DFT results

## cubic MnCoIrSi [F$\bar{4}$3m], double counting: fixed, kelvin: 1200
PBEsol+DMFT at 1200 K with a fixed double counting results
magnetic ions' share of the states at the poorer edge of the gap by DMFT, taken as 0 if there is no gap or a wide band sets it: 0.0 %

## monoclinic MoTcF$_{7}$ [C2]
r2SCAN+U results
net moment: 0.00 μB per atom